SiH2Cl2 adsorbed on bare amorphous InGaZnO4, coverage 0.86 per nm², intact by ωB97M-V//r2SCAN+rVV10 (remark: not checked against measurements; one small patch, and a learned potential made the glass; at best metastable, as a reacted form is lower in r2SCAN+rVV10) → adsorption energy (negative if bound) -0.99 eV
MgCp2 adsorbed on dried amorphous SiO2, with strained, exposed Si and 1.4 free OH per nm², 0.69 intact molecules per nm² by ωB97M-V//r2SCAN+rVV10 (remark: the same calculation in r2SCAN+rVV10 missed its lab check; partly dissociated, with a bond stretched by over 18%; one small patch, and a learned potential made the glass; the surface is metastable, as it has a lower form; at best metastable, as a reacted form is lower in r2SCAN+rVV10) → adsorption energy (negative if bound) -1.13 eV
AlCl3 adsorbed on bare Si0.5Ge0.5(100), with buckled dimers (p(2×2)), coverage 0.82 per nm², intact by RPA@PBEsol//r2SCAN+rVV10 (remark: not checked against measurements; one random arrangement of the alloy; counts from the monomer, though the vapour can be largely dimers) → adsorption energy (negative if bound) -1.85 eV
SiH2Cl2 adsorbed on fluorinated rutile TiO2(110), with 5.2 terminal F and 5.2 bridging F per nm², coverage 0.87 per nm², intact by ωB97M-V//r2SCAN+rVV10 (remark: not checked against measurements; depends on the slab's thickness; the surface is metastable, as it has a lower form; at best metastable, as a reacted form is lower in r2SCAN+rVV10) → adsorption energy (negative if bound) -0.36 eV
Al(N(CH₃)₂)(CH₃)₂(ads) on Al₃Ti(110) with outermost Al layer by RPBE//rev-vdW-DF2 (remark: the same calculation in rev-vdW-DF2 missed its lab check; some starts fell apart, so it may be short-lived) → adsorption energy E_ads (negative = bound) -0.46 eV, formation energy relative to Al(s), CH₄(g), NH₃(g) and H₂(g) 2.94 eV
EtSH adsorbed on a free monolayer of MoS2, with one top S in 16 missing, 0.72 intact molecules per nm² by RPBE-D3//r2SCAN+rVV10 (remark: not checked against measurements) → adsorption energy (negative if bound) -0.28 eV
NH3 adsorbed on GaN(0001), with NH2 on three in four of the top Ga atoms and NH3 on the rest, coverage 0.95 per nm², intact by HSE06-D3//r2SCAN+rVV10 (remark: not checked against measurements; the slab has an unscreened polarization field) → adsorption energy (negative if bound) -0.28 eV
tricarbonyl(1,3-cyclohexadiene)ruthenium adsorbed on bare Cu2O(111), 0.81 intact molecules per nm² by HSE06-D3//r2SCAN+rVV10 (remark: not checked against measurements; a bond of the surface opens) → adsorption energy (negative if bound) -1.84 eV
pyrrole adsorbed on bare Ir(111), 0.98 intact molecules per nm² by vdW-DF2 (remark: the same calculation in r2SCAN+rVV10 missed its lab check) → adsorption energy (negative if bound) -0.38 eV
CHF₃ on the clean bixbyite In₂O₃(111) surface, 0.56 intact molecules per nm² by r2SCAN+rVV10 (remark: not checked against measurements) → adsorption energy (negative if bound) -0.63 eV
atomic H adsorbed on clean Pd(111), adsorbate density 0.95 nm^-2 by RPA@PBEsol//r2SCAN+rVV10 → adsorption energy (negative if bound) -2.85 eV
SiH2Cl2 adsorbed on Ni-terminated δ-Ni2Si(100) (axes b < a < c) precovered with 2.9 CH2CHCH2 per nm², in-plane cell area 1.05 nm² by RPBE//rev-vdW-DF2 (remark: the same calculation in rev-vdW-DF2 missed its lab check on clean surfaces; the layer rearranges into a higher form than its reference, and a lower one may exist) → adsorption energy E_ads (negative = bound) -0.05 eV
cyclo[C(CHCH3)CHCHCHCH] adsorbed on Si-terminated CoSi2(111) by optB88-vdW//rev-vdW-DF2 (remark: the same calculation in rev-vdW-DF2 missed its lab check) → adsorption energy E_ads (negative = bound) -1.61 eV, formation energy referenced to gas-phase CH₄ and H₂ 6.61 eV
HCOOH adsorbed on hydroxylated wurtzite ZnO(101̄0), with 3.0 terminal OH, 3.0 bridging OH and 3.0 H₂O per nm², 0.75 intact molecules per nm² by ωB97M-V//r2SCAN+rVV10 (remark: not checked against measurements; at best metastable, as a reacted form is lower in r2SCAN+rVV10) → adsorption energy (negative if bound) -0.73 eV
CF4 adsorbed on 4H-SiC(0001), with one H on each top Si atom, coverage 1.02 per nm², intact by r2SCAN+rVV10 (remark: not checked against measurements) → adsorption energy (negative if bound) -0.14 eV
COS adsorbed on amorphous HfO2 with 6.7 OH per nm², coverage 0.84 per nm², intact by r2SCAN+rVV10 (remark: not checked against measurements; one small patch, and a learned potential made the glass) → adsorption energy (negative if bound) -0.53 eV